Within r2SCAN, MgSn2SSe2 in P-3m1 is found to have a lattice parameter along the a axis of 4.088 Å and a unit-cell parameter c of 10.08 Å.
Within r2SCAN, the point defect In_Sn in ordered Sn0.5Ge0.5Te in Cm (1 in every 9 substituted) (remark: doubtful: the cells may differ in a second way, such as a distortion that only some of them made, so their differences needn't come from the stated change) is found to have a ΔE_sub of -0.09 eV.